Computed values

V2RuIrRh8 [C2/m], +3.6% shear strain between [100] and [010] by HSE12s → mean density of states in a window of roughly ±0.4 eV centred on E$_{F}$ 0.601 states/eV per atom
Ba3 Nb2 O9 Ti1 [P$\bar{3}$m1, #164] by optB86b-vdW → mean density of states in a window of roughly ±0.4 eV centred on E$_{F}$ 0.239 states/eV per atom
Mo1 Si1 Zr1 [Pnma, #62], +1.5% biaxial strain parallel to (001), zero out-of-plane strain by DFT (PBEsol) → mean density of states in a window of roughly ±0.4 eV centred on E$_{F}$ 0.487 states/eV per atom, strain-induced change in total energy 9.743 meV atom⁻¹, mean in-plane normal stress in the tension-positive convention 6.255 GPa
Ni2 P1 [I4/mcm, #140] by PBEsol+SOC → mean density of states in a window of roughly ±0.4 eV centred on E$_{F}$ 0.596 states/eV per atom
Fe1 Pd1 Sb1 [P4/nmm, #129], parallel spin alignment by DFT (r2SCAN) → mean density of states in a window of roughly ±0.4 eV centred on E$_{F}$ 0.604 states/eV per atom, spin polarization ratio near the Fermi energy -40.05 %, maximum site-projected spin moment 3.042 μ_B
TaNb2WS8 [P-6m2] by GFN1-xTB (tight binding) (remark: doubtful: it relaxed to a cell whose proportions differ from the given one's by over 8%) → mean density of states in a window of roughly ±0.4 eV centred on E$_{F}$ 0.679 states/eV per atom
Fe1 Ga1 Mo1 [Imm2, #44], parallel spin alignment by WC → mean density of states in a window of roughly ±0.4 eV centred on E$_{F}$ 0.731 states/eV per atom, maximum site-projected spin moment 0.000 μ_B
As1 P3 Sc8 Te4 [R$\bar{3}$m, #166], cell parameters taken from Sc$_{8}$AsP$_{3}$Se$_{4}$ by HISS → mean density of states in a window of roughly ±0.4 eV centred on E$_{F}$ 0.293 states/eV per atom